Crystal & Space group & Case & Theory & Remark & Result \\
\hline
filled skutterudite LaOs4P12 & Im-3 & r2SCAN structure & DFT (r2SCAN) & - & resistivity–mean free path product, constant-λ approximation 43.5 ×10⁻¹⁶ Ω m² \\
the gas-phase reaction Al(CH3CH(CH2)CH3)2(acac) → Al(CH3CH(CH2)CH3)(CH3CHCH2)(acac) + CH3 & - & acac: acetylacetonate & r²SCAN-D4//PBE0-D3(BJ) & not checked against measurements & ΔH$_r$(T = 298 K) 307.8 kJ mol⁻¹ \\
amorphous InGaZnO4 & - & In atom (bonded to 6 O; 3.24 Å from the defect) at interstitial H (charge -1; as a hydroxyl; nearest metals Zn at 2.3 Å, Ga at 2.5 Å, Zn at 2.8 Å, Ga at 2.9 Å and Ga at 3.2 Å) & LAK on r²SCAN geometries & such values missed their lab check, which had only other elements; a learned potential made the glass; it may ionize in a larger cell; metals trap two of the electrons, and in HSE06 such forms are almost never as stable as charge +1; includes a lasting rearrangement of the glass & quadrupole coupling constant C_Q of ¹¹⁵In 230 MHz \\
pristine W(110) & - & reaction MoO2Cl2 → MoO2Cl* + Cl* at a full inhibitor layer of butanethiol (bound by BuSH → C4H9* + S* + ½ H2; 2.7 per nm²), in-plane cell area 1.48 nm², pressure of the gas 10 Pa & transition-state theory on rev-vdW-DF2//r²SCAN+rVV10 & not checked against measurements; from a constrained structure, not a true saddle; the adsorbed precursor is ionized, so this holds only at about one per cell; the inhibitors move aside, over an unknown barrier; the top may be a constrained point on the way into the layer; with estimated vibrations & log10 of the surface reaction rate constant relative to the adsorbed state, k in s⁻¹, T = 400 °C 5.6 \\